Simulation summary

HSE06@PBE gives Al2SnO5 (space group Cmcm) a calculated min. direct gap of 5.104 eV.
PBE0 predicts that TiSnSi2O8 (space group C2) (remark: doubtful: the cells may differ in a second way, such as a distortion that only some of them made, so their differences needn't come from the stated change) has a calculated min. direct gap of 6.226 eV.
rev-vdW-DF2 predicts that Mg2Sb2Te5 (space group P-3m1) (keeping the Cd2Sb2Te5 lattice) has a calculated min. direct gap of 0.280 eV.
As measured, unstrained CdSe (hexagonal, P63mc) has a band gap of 1.7 eV. PBE+D3 gives wurtzite CdSe (uniaxially strained by +1.5% along [0001]) a calculated min. direct gap of 0.571 eV.